Computed values

B2GP-PLYP-D3(BJ)//ωB97X-D3(BJ) predicts that the gas-phase reaction e + W(CF$_{3}$)F$_{5}$ → W(CF$_{3}$)F$_{4}$ + F⁺ + 2e (remark: not checked against measurements) has a thermochemical reaction threshold ΔE(0 K) of 21.78 eV.
ωB97M-V//ωB97X-D3(BJ) predicts that the gas-phase dissociative electron attachment e⁻ + HfCp(OH) → Hf(OH)⁻ + Cp (remark: not checked against measurements; spin-contaminated; an electronic state is unsure) has a thermochemical reaction threshold ΔE(0 K) of 4.47 eV.
r2SCAN gives copper substituted for nickel at the coincidence interface of NiAl(110) and oxygen-terminated alpha-quartz SiO$_{2}$(0001) (substituting on the most compressed Ni site, one solute atom per 1.74 nm², matched at 15:8 surface cells, rotated by 30°, SiO2 strained by 2.9% and 0.8%) (remark: not checked against measurements; an idealized interface, with no sites tried inside the SiO2; the partner has distorted) a segregation energy E$_{seg}$ (zero: solute substituting in bulk NiAl, negative: bound) of -0.13 eV.
r²SCAN+rVV10 predicts that the reaction SnCl4(g) → SnCl3* + Cl* (dissociative adsorption) at two neighbouring rebonded atoms at a step's foot (bare Si and bare Si) on stepped Si(001)-(2×1) with rebonded SB steps, H-terminated except at the reaction site (4.73 nm² cell) (remark: not checked against measurements) has an E(product) − E(separated reactants) of -3.46 eV.
PBE0-D3(BJ)//ωB97X-D3(BJ) predicts that the gas-phase dissociative ionization e⁻ + Ir(hfac)(cod) → Ir(hfac) + cod⁺ + 2 e⁻ (cod: 1,5-cyclooctadiene, hfac: hexafluoroacetylacetonato) (remark: not checked against measurements) has a thermochemical reaction threshold ΔE(0 K) of 13.58 eV.
RPBE//rev-vdW-DF2 predicts that AlBr$_{2}$Cl adsorbed on the Al/Sc termination of Al$_{3}$Sc(111) (remark: the same calculation in rev-vdW-DF2 missed its lab check on binding energies) has a harmonic free energy of adsorption at 10 Pa and 200 °C of 0.23 eV, a harmonic free energy of adsorption at 10 Pa and 300 °C of 0.48 eV and a harmonic free energy of adsorption at 10 Pa and 400 °C of 0.73 eV.
r2SCAN gives the (N$_\text{O}$–V$_\text{O}$) defect complex in magnesium oxide MgO (Fm$\bar{3}$m) (in its lowest form at each charge) (remark: not checked against measurements) a relaxation volume for q = -1, E$_{F}$ at the VBM of 6.9 Å3, a defect relaxation volume in charge state -1 at E$_{F}$ = E$_{CBM}$ of -2.9 Å3, a minimum dE_f/dε over defect orientations for biaxial tensile strain in the (001) plane, q = -1, E$_{F}$ at the VBM of -102 meV/%, a max. slope of formation energy vs. (001) biaxial tensile strain across orientational variants of the defect, q = -1, E$_{F}$ = VBM of -93 meV/%, a strain derivative of the defect formation energy for uniaxial stress along [110] (tensile strain positive), charge state -1, E$_{F}$ at the VBM, minimum over defect orientations of -48 meV/% and a max ∂E$_{form}$/∂ε for [110] uniaxial stress, tension positive, maximum taken over orientations, charge state q = -1, ε$_{F}$ = VBM of -41 meV/%.
LAK + Boltzmann transport gives Cl-covered NiSi(010) (MnP structure type), 4.4 Cl atoms nm⁻², random deposition followed by annealing (mean of 2 samples, 114 Å² surface cell) (remark: the same calculation in r2SCAN missed its lab check on pure metals) a surface diffuseness 1 − p (0 = fully specular) of 0.728, a surface-scattering contribution to the resistivity–thickness product per surface, thick-film limit, averaged over current directions of 15.83 μΩ cm nm, a thickness-normalized surface resistivity contribution, Δρ·t per surface, thick film, [100] current direction of 12.58 μΩ cm nm and a thickness-normalized surface resistivity contribution, Δρ·t per surface, thick film, [001] current direction of 19.09 μΩ cm nm.
r2SCAN gives Gd-substituted wurtzite GaN (41.7% cation-site substitution) (stress-free, one quasi-random Ga28Gd20N48 cell) (remark: not checked against measurements) a static k value perpendicular to the c-axis at fixed strain of 12.82 and a static k value along c at fixed strain of 15.23.
rev-vdW-DF2 gives CHOH* dissociation to CH* and OH* on the silicon-terminated (021) surface of C49-phase TiSi$_{2}$ (a < c < b setting) (remark: not checked against measurements) a ΔE$_{rxn}$ (species adsorbed separately) of -2.17 eV.
scalar-relativistic LDA predicts that the isolated neutral F–Ca diatomic system (lowest electronic state found, classical scattering by the repulsive part of the potential, by centre-of-mass energy) (remark: not checked against measurements) has a σ$_{m}$ at 100 eV of 2.18 Å², a σ$_{m}$ at 300 eV of 1.27 Å², a σ$_{m}$ at 1000 eV of 0.602 Å² and a σ$_{m}$ at 3000 eV of 0.242 Å².
r²SCAN+rVV10 gives the reaction AlH* + F* + SiH4(g) → AlH2* + SiH3F(g) at a top Al atom (originally bonded to 3 O and 3 F) on fluorinated α-Al$_{2}$O$_{3}$(0001) with 15.3×10¹⁴ F/cm² (1.37 nm² cell) (remark: not checked against measurements) a ligand uptake energy (negative = exothermic) of 1.05 eV.
PBEsol on r²SCAN+rVV10 geometries gives rutile TiO$_{2}$ ((110) film at 0% biaxial strain, space group P42/mnm, the ideal rutile cell's axes a ≤ b) (remark: this method missed its lab check) an electronic contribution to the permittivity along a of 7.40, an optical dielectric constant along the b axis of 7.40 and a high-frequency relative permittivity parallel to the c axis of 8.85.
r2SCAN gives Si3Ge (P-4m2) with Bi on 2.08% of the Si sites (7.5×10²⁰ cm⁻³) (ordered alloy, periodic array of neutral dopants, site beside 2 Si and 2 Ge, at the undoped r2SCAN lattice, site symmetry mm2, no spin-orbit coupling) (remark: not checked against measurements; another form is close in energy, and other methods may prefer it; the sampled k-points may miss some valleys) an electron Fermi energy (E$_{F}$ − E$_{c}$) with the donors replaced by host atoms and their electrons compensated by jellium of 0.397 eV.
ωB97M-V/SMD//B3LYP-D4 predicts that the aqueous cleavage of the Si-Si bond of SiF-Si at a corner of a ten-atom cage cut from silicon and capped with H, as on a (111) face (a cluster model of silicon) by HF (3 further explicit waters, etchant at 1 mol/L, associative path) (remark: this method missed its lab check; no saddle was found, so a constrained structure stands in for it) has a Gibbs free energy of TS2 (Si–Si bond cleavage) relative to the separated reactants at 25 °C of 91.7 kJ mol⁻¹.
HSE06 predicts that oxygen vacancy (V_O) close to the interface between amorphous HfO$_{2}$ and amorphous InGa$_{3}$Zn$_{2}$O$_{8}$ (0.2 Å into the amorphous HfO2 from interface 1, at a site bonded to 2 Hf + 1 In) (remark: one site in one model; shallow levels aren't counted; includes a wider rearrangement of the stack; a lower structure may be missing) has a q for E$_{VBM}$ ≤ E$_{F}$ ≤ E$_{CBM}$ in a-InGa$_{3}$Zn$_{2}$O$_{8}$ of 2 e.
ωB97M-V/SMD//B3LYP-D4 with no outer waters predicts that the aqueous conversion of [TiO(C7H3NO4)(H2O)3] (pentagonal bipyramidal, singlet, ligand bound by 2 carboxyl O and 1 ring N) to [Ti(C7H3NO4)(OH)2] (trigonal bipyramidal, singlet, ligand bound by 2 carboxyl O and 1 ring N) (balanced by liquid water; ligand, in any protonation state: dipicolinate) (remark: not checked against measurements) has a standard Gibbs energy change at 25 °C of 7.0 kJ mol⁻¹.
r²SCAN with HSE06 band edges gives H$_\text{i}$ in scandium aluminum nitride ScAl$_{7}$N$_{8}$ (Cm) (an ordered alloy) (remark: a lower state may be missing; the host's gap may be too narrow) a transition level ε(-1/+1) measured from the VBM of 3.33 eV and a transition level ε(-1/+1) measured down from the CBM of 2.02 eV.
r²SCAN-D4//ωB97X-D3(BJ) predicts that gaseous CoOI2 (name: diiodooxocobalt) (remark: not checked against measurements; an electronic state is unsure; not a one-electron transition, so may not be a spectrum's first strong band; probably a little low, as the bonds to iodine come out too short) has a VDE (anion) of 4.02 eV.
PBEsol on r²SCAN+rVV10 geometries predicts that a polar o-phase (Pca21) ZrO$_{2}$ (001) film with 12 layers of metal ions and vacuum on both sides (polar axis c, with 2 H2O taken up on each face and 1 × (H⁺ taken off on the positive face and H⁺ added on the negative face) per 27 Å² cell) (remark: not checked against measurements; rough, as the bare film leaves this phase) has a H$_{2}$O adsorption energy per cell relative to the bare film (negative = favorable) of -5.878 eV.
rev-vdW-DF2 gives cyclo[CH2CH2CH2CHCH] adsorbed on Si-terminated ZrSi2(021) (axes c < a < b) (remark: this method missed its lab check) a binding energy to the surface (negative if bound) of -1.32 eV and a formation energy with CH$_{4}$(g) and H$_{2}$(g) as reference states of 3.49 eV.
HSE06 on r²SCAN geometries gives a Ga atom (neighbours O at 1.87, 1.87 and 1.87 Å; nearest metal Ga at 2.75 Å; 4.92 Å from the defect) with the most spin in its sphere at an O vacancy (charge +1; the missing O was bonded to 3 Ga; nearest metals Ga at 1.5 Å, Ga at 2.2 Å, Ga at 2.6 Å, Zn at 3.3 Å and Ga at 3.3 Å) in amorphous Ga-Zn oxide (Ga:Zn = 2:1) (remark: a learned potential made the glass; this form is never the stable one in HSE06) a s-projected atomic spin population (PAW sphere) of 0.084 electrons, a p spin population ρ$_{p}$ inside the atom's PAW sphere of 0.099 electrons and an on-site d spin population (PAW sphere) of 0.013 electrons.
r²SCAN+rVV10 gives polar o-HfO$_{2}$ with 3.12% of the cations replaced by Be and 1.56% of the O sites left vacant as compensation ((111) film at 0% biaxial strain, one quasi-random Hf31BeO63 cell, single domain, axis 1 the long one and 3 along the polarization as counted from fluorite) (remark: not checked against measurements) an e33 piezoelectric coefficient of -1.70 C/m2, an e31 piezoelectric coefficient of -1.55 C/m2, an e32 piezoelectric coefficient of -1.48 C/m2, an e15 piezoelectric coefficient of -0.19 C/m2 and an e24 piezoelectric coefficient of 0.55 C/m2.
r²SCAN+rVV10 gives polar Pca2₁ HfO$_{2}$ with cation-site La and anion-site F fractions of 12.5% and 6.25% respectively (stress-free, one quasi-random Hf28La4O60F4 cell, uniform polarization reversal with oxygen crossing the cation planes, through Pbcm) (remark: this method missed its lab check; real films switch at far lower fields) an E$_{c}$ (intrinsic, max. path slope, forward) of 17.0 MV/cm and an intrinsic coercive field from the maximum slope of the switching path, backward of 15.3 MV/cm.